First-principles data

* RbNaNb2O6 (R3): HSE06 calculated direct band gap 3.76 eV
* ZnCs2Sb4 (I-42d): PBE calculated direct band gap 0.71 eV
* TlAu3Cs2Sb2 (P-3m1): PBEsol magnetic moment per atom 0.00 μ_B/atom
* ThCuLiI6 (R3): r²SCAN+rVV10, averaged at 300 K direction-averaged hole mass 2.24 m_0
* Cu2BaS2 (I4/mmm), element: Cu: r²SCAN+rVV10, harmonic lowest zone-center optical phonon frequency from r2SCAN (imaginary modes shown as negative) 77 cm^-1, highest Γ-point phonon frequency without LO-TO splitting (r2SCAN) 303 cm^-1, lowest r2SCAN phonon frequency at zone-boundary points q = G/2 (negative if imaginary) 54 cm^-1, frequency of the most unstable phonon mode from r2SCAN (negative, or 0 if all modes are stable) 0 cm^-1, r²SCAN maximum phonon frequency ω_max 303 cm^-1, mean vibrational frequency from the r²SCAN functional 147 cm^-1
* BeNa2H4 (P21/m): r2SCAN cell volume per atom 11.6 Å³ per atom
* Mg6Ir7Al16 (Fm-3m): r²SCAN, for the best-conducting or the mean polarisation (remark: above a zero of ε1 at 2.72 eV that is too damped to count) energy ħω_pl of the lowest plasma resonance (highest-conductivity or mean polarisation) 18.83 eV
* Lu3Y7In6 (P-62m): r2SCAN density 6.62 g/cm³, energy relative to competing phases 39 meV per atom, energy of cohesion 4.01 eV per atom, N(EF) 1.10 per eV per atom
* IrI3F2 (C2/m): rev-vdW-DF2 density 6.86 g/cm³, energy relative to competing phases 38 meV per atom, N(EF) 0.32 per eV per atom
* WKO2N (Pbcm): r²SCAN+rVV10 magnetic moment per atom 0.00 μ_B/atom
* ZrVO7P (P-3): PBEsol (remark: without LO-TO splitting) highest optical phonon frequency at Γ 1129 cm^-1
* HBO2 (Cc): r²SCAN, of the electrons alone, at long wavelengths index of refraction 1.640, birefringence 0.088 [measured: HBO2 (metaborite, cubic, P-43n): refractive index 1.618 (at 589 nm)]
* Tc3UC (Pm-3m), (310) surface: PBEsol work function 4.06 eV
* Sn3CuS8 (P-3m1): PBEsol (remark: the magnetic order is undecided) maximum local moment m_max 0.22 μB, μ0M 0.04 T, absolute spin polarisation at the Fermi level 55 %, energetic preference for ferromagnetism over the lowest-lying alternative ordering 0.0 meV per magnetic atom
* Hg3IrTm4 (P4/mmm): r2SCAN cell volume per atom 22.8 Å³ per atom
* Ti5Ba4P2O9 (P4/mmm): r2SCAN hyperbolic window width ΔE 0.02 eV, C* 7, CIE 1976 lightness (L*) 49, colour coordinate a* -1, b* (yellowness/blueness) -7, smallest principal plasma frequency ħω_p 0.39 eV
* Cs2Te (Fm-3m): r²SCAN+rVV10 magnetic moment per atom 0.00 μ_B/atom
* ScSiO6P (P1): PBE0 magnetic moment per atom 0.00 μ_B/atom
* IrTeCl (P42/mmc): r²SCAN+rVV10 density 7.71 g/cm³, energy relative to competing phases 90 meV per atom, energy of cohesion 4.23 eV per atom, N(EF) 0.13 per eV per atom
* NaBiTi2O6 (Pc): HSE06 calculated direct band gap 4.05 eV, calculated band gap with SOC 3.88 eV [measured: Na0.5Bi0.5TiO3 (alloy, R3c): optical gap 3.03 eV (ceramic, direct-gap Tauc extrapolation, UV-visible Tauc plot), optical gap 3.03 eV (ceramic, direct-gap Tauc plot, UV-visible Tauc plot)]
* GaLaSb2 (C2221): r2SCAN cell volume per atom 28.0 Å³ per atom
* SrPd2Al2 (P4/nmm): r2SCAN density 5.87 g/cm³, energy relative to competing phases 14 meV per atom, energy of cohesion 4.21 eV per atom, N(EF) 0.49 per eV per atom
* PtSiS (Pbca): GW (G0W0 from r²SCAN) calculated band gap 1.80 eV
* rhombohedral SbI3 (R-3): HSE06 calculated band gap 2.61 eV [measured: band gap 2.3 eV]
* BeBaS2 (I-42d): r2SCAN magnetic moment per atom 0.00 μ_B/atom
* KPH2Se2 (C2/c): r²SCAN+rVV10 cell volume per atom 25.1 Å³ per atom
* PtRh2CaB2 (Cmmm): r2SCAN cell volume per atom 13.3 Å³ per atom
* Rh2SrO4 (P2/m), temperature: 300, grain: 20: Boltzmann equation in PET-MAD, on a structure that the potential relaxed and DFT didn't relative weight of the Wigner coherence term in κ_lat at 300 K (BTE with an ML interatomic potential) 1 %, proportion of heat-carrying phonon scattering due to 4-phonon interactions at 300 K (Peierls-Boltzmann equation, machine-learning force field) 5 %, phonon mean free path at 50% cumulative lattice thermal conductivity at 300 K (BTE, machine-learning potential) 21.7 nm, average lattice thermal conductivity at 300 K for a grain size of 20 nm (BTE, machine-learning potential) 7.25 W m⁻¹ K⁻¹
* LiBr3·2H2O (P2/m): r²SCAN+rVV10 magnetic moment per atom 0.00 μ_B/atom
* BiNaS2 (P4/nmm): r²SCAN with spin-orbit coupling valence-band-edge spin splitting calculated with r²SCAN 0.000 meV, r2SCAN Rashba coefficient αR at the valence band maximum 0.00 eV Å, r2SCAN spin splitting at the conduction band minimum 0.000 meV, r²SCAN conduction-band-edge Rashba constant 0.00 eV Å, valley splitting Δv of the valence band edge at the r²SCAN level 0.000 meV
* In3Hf2CCl2 (P-3m1), wavelength: 633, thickness: 10: r²SCAN+rVV10, for the best-conducting or the mean polarisation energy ħω_pl of the lowest plasma resonance (highest-conductivity or mean polarisation) 5.36 eV
* SnK2I2F2 (I4/mmm): HSE06 calculated direct band gap 2.95 eV